Within ωB97M-V//ωB97X-D3(BJ), F atom elimination from MoHF<sub>2</sub> upon gas-phase electron capture to leave the MoHF⁻ anion (remark: not checked against measurements) is found to have a 0 K thermochemical threshold energy of 4.16 eV.
Within r2SCAN-D4//ωB97X-D3(BJ), the gas-phase ion-pair formation e⁻ + Te(OH)(OEt) → Te(OH)⁻ + OEt⁺ (rearranged) + e⁻ (remark: not checked against measurements) is found to have a 0 K thermochemical threshold energy of 6.89 eV.
Within ωB97M-V//ωB97X-D3(BJ), the gas-phase ion-pair formation e⁻ + Te(NHMe)2 → Te(NHMe)⁻ + NHMe⁺ (rearranged) + e⁻ (remark: not checked against measurements) is found to have a 0 K thermochemical threshold energy of 6.40 eV.
the gas-phase dissociative ionization e⁻ + Pd(allyl)(NH2) → Pd(NH2) + allyl⁺ + 2 e⁻ was studied in CCSD(T)//ωB97X-D3(BJ) (remark: not checked against measurements), where its 0 K thermochemical threshold energy equals 11.12 eV.
the reaction SiH(NSi<sub>2</sub>H<sub>6</sub>)(g) + e⁻ → SiH⁺(g) + NSi<sub>2</sub>H<sub>6</sub>(g) + 2e⁻ was studied in PBE0-D3(BJ)//ωB97X-D3(BJ) (remark: not checked against measurements), where its 0 K thermochemical threshold energy equals 12.58 eV.
Within PBE0-D3(BJ)//ωB97X-D3(BJ), the gas-phase dissociative ionization e⁻ + CoCl(CO)2 → Co(CO)2⁺ + Cl + 2 e⁻ (remark: not checked against measurements) is found to have a 0 K thermochemical threshold energy of 10.77 eV.
Within PBE0-D3(BJ)//ωB97X-D3(BJ), the dissociative (e,2e) ionization of gas-phase Cu(PF<sub>3</sub>) to Cu⁺ and neutral PF<sub>3</sub> (remark: not checked against measurements) is found to have a 0 K thermochemical threshold energy of 8.32 eV.
the polar dissociation of an isolated NbF<sub>5</sub>(AsH<sub>3</sub>) molecule to NbF<sub>5</sub>⁻ and AsH<sub>3</sub>⁺ by electron impact was studied in r2SCAN-D4//ωB97X-D3(BJ) (remark: not checked against measurements), where its 0 K thermochemical threshold energy equals 8.53 eV.
the reaction SF<sub>4</sub>Cl(g) + e⁻ → SF<sub>3</sub>Cl⁺(g, loosely bound complex) + F⁻(g) + e⁻ was studied in CCSD(T)//ωB97X-D3(BJ) (remark: not checked against measurements), where its 0 K thermochemical threshold energy equals 8.78 eV.
the gas-phase dissociative electron attachment e⁻ + SnMe3(SMe) → SnMe2(SMe) + CH3⁻ was studied in r2SCAN-D4//ωB97X-D3(BJ) (remark: not checked against measurements), where its 0 K thermochemical threshold energy equals 2.70 eV.
Within PBE0-D3(BJ)//ωB97X-D3(BJ), the gas-phase dissociative ionization e⁻ + Ru(CO)3(OH2) → Ru(CO)2(OH2) + CO⁺ + 2 e⁻ (remark: not checked against measurements) is found to have a 0 K thermochemical threshold energy of 15.67 eV.
Within CCSD(T)//ωB97X-D3(BJ), the gas-phase electron-impact dissociative ionization SnH<sub>3</sub>(SH) + e⁻ → H⁺ + SnH<sub>2</sub>(SH) + 2e⁻ (remark: not checked against measurements) is found to have a 0 K thermochemical threshold energy of 16.72 eV.